Crystal & Space group & Method & Result \\
\hline
ZrVP & P-62m & MACE-MPA-0 (machine-learned potential) & elastic stiffness constant C44 128.7 GPa; Poisson's ratio (Voigt–Reuss–Hill average) 0.266; isotropic aggregate V_P 7.214 km/s; S-wave velocity of the polycrystalline material 4.075 km/s; θ_D from elastic constants 544.0 K \\
NaLiSnF6 & P312 & PET-MAD-S 1.6 (machine-learned potential) & elastic stiffness constant C44 40.02 GPa; Poisson's ratio (Voigt–Reuss–Hill average) 0.274; isotropic aggregate V_P 4.835 km/s; S-wave velocity of the polycrystalline material 2.699 km/s; θ_D from elastic constants 390.6 K \\
RbLi2P & R-3m & PET-MAD-S 1.6 (machine-learned potential) & elastic stiffness constant C44 5.68 GPa; Poisson's ratio (Voigt–Reuss–Hill average) 0.224 \\
Hf4ZnSnC2 & P-6m2 & SevenNet-l3i5 (machine-learned potential) & elastic stiffness constant C44 63.34 GPa; Poisson's ratio (Voigt–Reuss–Hill average) 0.311; isotropic aggregate V_P 4.304 km/s; S-wave velocity of the polycrystalline material 2.253 km/s; θ_D from elastic constants 291.8 K \\
ZrAuRh & I4mm & DFT (PBEsol) & elastic stiffness constant C44 66.49 GPa; free-carrier plasma energy averaged over all directions 3.490 eV; ω_p (basal plane) 3.725 eV; c-axis Drude plasma frequency 2.963 eV; ⟨ρλ⟩ (orientational average) 13.87 10⁻¹⁶ Ω m²; bulk resistivity × MFP, basal plane 12.00 10⁻¹⁶ Ω m² \\
HfZr4MoN6 & P3m1 & PET-MAD-S 1.6 (machine-learned potential) & elastic stiffness constant C44 134.6 GPa; Poisson's ratio (Voigt–Reuss–Hill average) 0.222; isotropic aggregate V_P 7.110 km/s; S-wave velocity of the polycrystalline material 4.250 km/s; θ_D from elastic constants 619.4 K \\
Ga5AlAs4Sb2 & P3m1 & PET-OMAD-S (machine-learned potential) & elastic stiffness constant C44 27.21 GPa; Poisson's ratio (Voigt–Reuss–Hill average) 0.262; theoretical Vickers hardness (H_v, empirical model) 4.970 GPa; isotropic aggregate V_P 4.446 km/s; S-wave velocity of the polycrystalline material 2.524 km/s; θ_D from elastic constants 287.2 K \\
Ag2GaAlO4 & P-3m1 & PET-MAD-S 1.6 (machine-learned potential) & elastic stiffness constant C44 15.37 GPa; Poisson's ratio (Voigt–Reuss–Hill average) 0.346 \\
MoPt2Ag & P4/mmm & SevenNet-l3i5 (machine-learned potential) & elastic stiffness constant C44 38.24 GPa; Poisson's ratio (Voigt–Reuss–Hill average) 0.370; isotropic aggregate V_P 4.032 km/s; S-wave velocity of the polycrystalline material 1.829 km/s; θ_D from elastic constants 242.3 K \\
GaAl4As2Bi3 & I-4m2 & PET-OMAD-S (machine-learned potential) & elastic stiffness constant C44 33.72 GPa; Poisson's ratio (Voigt–Reuss–Hill average) 0.286; isotropic aggregate V_P 3.788 km/s; S-wave velocity of the polycrystalline material 2.074 km/s; θ_D from elastic constants 226.7 K \\
NaZn2AlS4 & I-42m & MACE-MPA-0 (machine-learned potential) & elastic stiffness constant C44 31.79 GPa; Poisson's ratio (Voigt–Reuss–Hill average) 0.341; isotropic aggregate V_P 5.320 km/s; S-wave velocity of the polycrystalline material 2.611 km/s; θ_D from elastic constants 313.6 K \\
Ba2LaTaSe6 & R-3 & DFT (PBEsol) & elastic stiffness constant C44 6.23 GPa \\
ScAgTe2 & P-3m1 & DFT (PBEsol) & elastic stiffness constant C44 24.03 GPa; Poisson's ratio (Voigt–Reuss–Hill average) 0.338; isotropic aggregate V_P 3.711 km/s; S-wave velocity of the polycrystalline material 1.838 km/s; θ_D from elastic constants 209.7 K \\
Ti3TaCN3 & P4/mmm & GFN1-xTB (tight binding) & elastic stiffness constant C44 122.0 GPa; Poisson's ratio (Voigt–Reuss–Hill average) 0.263; isotropic aggregate V_P 7.103 km/s; S-wave velocity of the polycrystalline material 4.028 km/s; θ_D from elastic constants 649.1 K \\
CaMg5P4 & P-3m1 & PET-OMAD-S (machine-learned potential) & elastic stiffness constant C44 36.93 GPa; Poisson's ratio (Voigt–Reuss–Hill average) 0.261; isotropic aggregate V_P 6.611 km/s; S-wave velocity of the polycrystalline material 3.760 km/s; θ_D from elastic constants 457.1 K \\
TlCdRhF6 & P312 & PET-MAD-S 1.6 (machine-learned potential) & elastic stiffness constant C44 11.19 GPa; Poisson's ratio (Voigt–Reuss–Hill average) 0.375; isotropic aggregate V_P 2.965 km/s; S-wave velocity of the polycrystalline material 1.325 km/s; θ_D from elastic constants 168.6 K \\
V6CN2 & P312 & PET-OMAD-S (machine-learned potential) & elastic stiffness constant C44 152.5 GPa; Poisson's ratio (Voigt–Reuss–Hill average) 0.282; isotropic aggregate V_P 8.332 km/s; S-wave velocity of the polycrystalline material 4.591 km/s; θ_D from elastic constants 700.5 K \\
ScYN2 & P4mm & PET-OMat-S (machine-learned potential) & elastic stiffness constant C44 131.7 GPa; Poisson's ratio (Voigt–Reuss–Hill average) 0.195; isotropic aggregate V_P 8.136 km/s; S-wave velocity of the polycrystalline material 5.007 km/s; θ_D from elastic constants 695.4 K \\
TiIrCuAl & F-43m & DFT (PBEsol) & elastic stiffness constant C44 108.3 GPa; free-carrier plasma energy averaged over all directions 3.795 eV; ⟨ρλ⟩ (orientational average) 10.53 10⁻¹⁶ Ω m²; Poisson's ratio (Voigt–Reuss–Hill average) 0.366 \\
SrAg2Al & R3m & MACE-MPA-0 (machine-learned potential) & elastic stiffness constant C44 10.38 GPa; Poisson's ratio (Voigt–Reuss–Hill average) 0.291; isotropic aggregate V_P 3.347 km/s; S-wave velocity of the polycrystalline material 1.818 km/s; θ_D from elastic constants 203.4 K \\
Cd3Zn3SeTe5 & P3m1 & PET-MAD-S 1.6+D3(BJ) (machine-learned potential) & elastic stiffness constant C44 13.97 GPa; Poisson's ratio (Voigt–Reuss–Hill average) 0.329; isotropic aggregate V_P 3.449 km/s; S-wave velocity of the polycrystalline material 1.743 km/s; θ_D from elastic constants 186.8 K \\
YCu3P & I4mm & PET-OMAD-S (machine-learned potential) & elastic stiffness constant C44 59.70 GPa; Poisson's ratio (Voigt–Reuss–Hill average) 0.302; isotropic aggregate V_P 5.193 km/s; S-wave velocity of the polycrystalline material 2.768 km/s; θ_D from elastic constants 375.0 K \\
VB3 & R-3m & PET-OMat-S (machine-learned potential) & elastic stiffness constant C44 214.2 GPa; Poisson's ratio (Voigt–Reuss–Hill average) 0.170; isotropic aggregate V_P 11.10 km/s; S-wave velocity of the polycrystalline material 6.995 km/s; θ_D from elastic constants 1125 K \\
In4NPAs2 & P-4m2 & DFT (PBEsol) & elastic stiffness constant C44 35.99 GPa; Poisson's ratio (Voigt–Reuss–Hill average) 0.319; theoretical Vickers hardness (H_v, empirical model) 4.377 GPa; isotropic aggregate V_P 4.371 km/s; S-wave velocity of the polycrystalline material 2.252 km/s; θ_D from elastic constants 261.2 K \\
ordered ZnS0.6Te0.4 & R3m & Stillinger-Weber (force field) & elastic stiffness constant C44 25.99 GPa; Poisson's ratio (Voigt–Reuss–Hill average) 0.346; isotropic aggregate V_P 5.612 km/s; S-wave velocity of the polycrystalline material 2.725 km/s; θ_D from elastic constants 319.1 K \\
In3AlP3Bi & R3m & PET-OMAD-S (machine-learned potential) & elastic stiffness constant C44 21.45 GPa; Poisson's ratio (Voigt–Reuss–Hill average) 0.314; isotropic aggregate V_P 4.125 km/s; S-wave velocity of the polycrystalline material 2.150 km/s; θ_D from elastic constants 239.7 K \\
ZrNiCuAl & P-3m1 & PET-OMat-S (machine-learned potential) & elastic stiffness constant C44 58.56 GPa; Poisson's ratio (Voigt–Reuss–Hill average) 0.298; isotropic aggregate V_P 5.700 km/s; S-wave velocity of the polycrystalline material 3.057 km/s; θ_D from elastic constants 411.5 K \\
ordered AlP0.6As0.4 & I-4m2 & PET-OMat-S (machine-learned potential) & elastic stiffness constant C44 55.43 GPa; Poisson's ratio (Voigt–Reuss–Hill average) 0.260; theoretical Vickers hardness (H_v, empirical model) 6.533 GPa; isotropic aggregate V_P 6.822 km/s; S-wave velocity of the polycrystalline material 3.886 km/s; θ_D from elastic constants 459.7 K \\
half-Heusler TiIrSb & F-43m & WC & elastic stiffness constant C44 70.95 GPa; Poisson's ratio (Voigt–Reuss–Hill average) 0.330; isotropic aggregate V_P 4.962 km/s; S-wave velocity of the polycrystalline material 2.500 km/s; θ_D from elastic constants 312.3 K \\
Rb3LuBr6 & R-3 & PET-OMat-S+D3(BJ) (machine-learned potential) & elastic stiffness constant C44 2.50 GPa; maximum zone-centre vibrational frequency of the computational cell 169.5 cm-1; Poisson's ratio (Voigt–Reuss–Hill average) 0.390; isotropic aggregate V_P 2.139 km/s; S-wave velocity of the polycrystalline material 0.909 km/s; θ_D from elastic constants 90.16 K \\
Mg2YAg3 & P4/mmm & PET-MAD-S 1.6 (machine-learned potential) & elastic stiffness constant C44 38.74 GPa; Poisson's ratio (Voigt–Reuss–Hill average) 0.318; isotropic aggregate V_P 3.881 km/s; S-wave velocity of the polycrystalline material 2.004 km/s; θ_D from elastic constants 245.9 K \\
PbSn2S3 & P-3m1 & DFT (PBEsol) & elastic stiffness constant C44 52.20 GPa; Poisson's ratio (Voigt–Reuss–Hill average) 0.266; isotropic aggregate V_P 4.137 km/s; S-wave velocity of the polycrystalline material 2.335 km/s; θ_D from elastic constants 266.8 K \\